DFT results

compound  symmetry  theory  remark  net spin moment [μ_B/atom]
KFeCl3  Pnma, #62  r²SCAN+U  the magnetic order is undecided  0.0
AgMgF5  P-1, #2  r²SCAN  -  0.0
LiMn5Ge2  I-42d, #122  PBE  -  0.2
vanadium(V) fluoride  C2221, #20  r²SCAN+U  -  0.0
Li2BaMg2  I4/mmm  PBE  -  0.0
YCl2  I4/mmm  PBE  -  0.0
NaCrPO4  P21/m  r²SCAN+U+rVV10  -  0.0
EuAlBS4  I222, #23  r²SCAN+rVV10  -  1.0
ThMnSi  P4/nmm, #129  r²SCAN  -  0.0
BaPbTc2O6  Fm-3m, #225  r²SCAN  -  0.0
Sr3Sn2O7  Cmcm, #63  HSE06  -  0.0
Sc3Mn2P3  P4/nmm, #129  PBEsol  the magnetic order is undecided  0.4
Ba3CoO4  C2/c, #15  r²SCAN+U  -  0.4
Re5Co3H  P3m1, #156  r²SCAN  -  0.0
ZnZr(BO3)2  R-3, #148  r²SCAN  -  0.0
Ba2Lu2O4Te  Cmmm, #65  PBE  -  0.0
SrAl2Ge2  P-3m1  r²SCANh  -  0.0
Ag3CrO4Cl  P4/nmm, #129  r²SCAN+rVV10  -  0.0
Mg2BeSe3  Cmc21, #36  r²SCAN+rVV10  -  0.0
CoMn3O4  Pm  HSE06  -  0.2
NaCuF3  Ibam  r²SCAN  -  0.0
chalcopyrite magnesium silicon nitride  I-42d, #122  PBE  -  0.0
Eu2TiTaO6  P4/mmm, #123  r²SCAN  -  1.4
NaAgTe  P-6m2, #187  r²SCAN  -  0.0
MgNi2Si  Pmmn  PBE  -  0.0
PrRu2P2  I4/mmm  r²SCAN  4f moments left out  0.0
ammonia gallane  Pmn21, #31  r²SCAN  -  0.0
BaCoON  P31  r²SCAN+rVV10  -  0.0
SrTc2O8  I-4, #82  PBE  -  0.0
Na2ZrS3  Imm2, #44  r²SCAN  -  0.0
CsMoO2N  Pbcm, #57  r²SCAN  -  0.0
RbOH·2H2O  P4mm  r²SCAN  -  0.0